{"formula": "bcc tantalum", "case": "(001) facet, 16.4 Å film", "xc": "EAM (force field)", "surface formation energy [J/m²]": 2.0, "experiment": "Ta (Im-3m): mean surface energy 2.5 J/m² (solid at melting point)"}
{"formula": "orthorhombic nickel germanide", "sg": "Pnma", "case": "(001) facet, 8.6 Å film", "xc": "DFT-PBE", "remark": "doubtful: it includes the strain energy of another functional's geometry", "surface formation energy [J/m²]": 1.4}
{"formula": "orthorhombic ordered Ga₀.₅Al₀.₅N", "sg": "Pmn2₁", "case": "(100) facet, 6.3 Å film", "xc": "DFT-PBE", "surface formation energy [J/m²]": 1.9}
{"formula": "rhombohedral PTaC₂", "sg": "R3m", "case": "(11-20) facet, 9.1 Å film", "xc": "DFT-PBE", "remark": "doubtful: it includes the strain energy of another functional's geometry", "surface formation energy [J/m²]": 1.0}
{"formula": "L10 FeNi", "case": "(110) facet, 8.7 Å film", "xc": "DFT-PBEsol", "surface formation energy [J/m²]": 2.7}
{"formula": "SiC3", "sg": "R3m", "case": "(11-20) surface, 4.2 Å film", "xc": "MEAM (force field)", "surface formation energy [J/m²]": 3.1}
{"formula": "hexagonal TiAl (titanium aluminide)", "sg": "P-6m2", "case": "(11-20) facet, 5.8 Å film", "xc": "MEAM (force field)", "surface formation energy [J/m²]": 1.8}
{"formula": "trigonal GaAl₅N₆", "sg": "P31m", "case": "(10-10) facet, 4.7 Å film", "xc": "DFT (LDA)", "remark": "doubtful: it includes the strain energy of another functional's geometry", "surface formation energy [J/m²]": 2.8}
{"formula": "monoclinic AlGa₂As₂Sb", "sg": "Cm", "case": "(010) facet, 8.4 Å film", "xc": "SevenNet-0 (machine-learned potential)", "surface formation energy [J/m²]": 0.5}
{"formula": "trigonal SnInPd", "sg": "P3m1", "case": "(11-20) facet, 8.6 Å film", "xc": "MACE-MPA-0 (machine-learned potential)", "surface formation energy [J/m²]": 0.5}
{"formula": "rhombohedral InBP₂", "sg": "R3m", "case": "(11-20) facet, 3.6 Å film", "xc": "DFT-PBEsol", "surface formation energy [J/m²]": 0.2}
{"formula": "rhombohedral Cu₃Mg", "sg": "R-3m", "case": "(11-20) facet, 8.1 Å film", "xc": "DFT-PBEsol", "surface formation energy [J/m²]": 1.1}
{"formula": "monoclinic CoMo₂S₄", "sg": "C2/m", "case": "(100) facet, 11.3 Å film", "xc": "PET-OMat-S (machine-learned potential)", "surface formation energy [J/m²]": 2.3}
{"formula": "rhombohedral GaAuSTe", "sg": "R3m", "case": "(11-20) facet, 8.5 Å film", "xc": "DFT-PBE", "surface formation energy [J/m²]": 0.1}
{"formula": "tetragonal Mo₂W", "sg": "I4/mmm", "case": "(110) facet, 11.1 Å film", "xc": "DFT (LDA)", "remark": "doubtful: it includes the strain energy of another functional's geometry", "surface formation energy [J/m²]": 3.4}
{"formula": "rhombohedral YLu", "sg": "R-3m", "case": "(10-10) facet, 4.0 Å film", "xc": "DFT-PBE", "remark": "doubtful: it includes the strain energy of another functional's geometry", "surface formation energy [J/m²]": 1.1}
{"formula": "D022 tantalum trialuminide", "case": "(100) facet, 7.7 Å film", "xc": "RPBE", "remark": "doubtful: it includes the strain energy of another functional's geometry", "surface formation energy [J/m²]": 2.0}
{"formula": "tetragonal NbTiN₂", "sg": "I4₁/amd", "case": "(001) facet, 10.7 Å film", "xc": "DFT-PBE", "remark": "doubtful: it includes the strain energy of another functional's geometry", "surface formation energy [J/m²]": 1.2}
{"formula": "tetragonal Mg₃H₂Cl₄", "sg": "I4/mmm", "case": "(100) facet, 7.3 Å film", "xc": "PET-OMat-S (machine-learned potential)", "surface formation energy [J/m²]": 0.1}
{"formula": "Zr4CrN5", "sg": "Immm", "case": "(010) surface, 4.5 Å film", "xc": "DFT-PBEsol", "surface formation energy [J/m²]": 1.4}
{"formula": "trigonal Mg₂SrN₂", "sg": "P-3m1", "case": "(11-20) facet, 7.3 Å film", "xc": "DFT-PBE", "surface formation energy [J/m²]": 1.3}
{"formula": "orthorhombic NiCoB", "sg": "Fmmm", "case": "(110) facet, 7.1 Å film", "xc": "SevenNet-0 (machine-learned potential)", "surface formation energy [J/m²]": 2.2}
{"formula": "trigonal InSc₂N₃", "sg": "P-3m1", "case": "(10-10) facet, 8.4 Å film", "xc": "SCAN", "remark": "doubtful: it includes the strain energy of another functional's geometry", "surface formation energy [J/m²]": 3.0}
{"formula": "Hg", "sg": "P63/mmc", "case": "(11-20) surface, 16.2 Å film", "xc": "DFT-PBEsol", "surface formation energy [J/m²]": 0.3}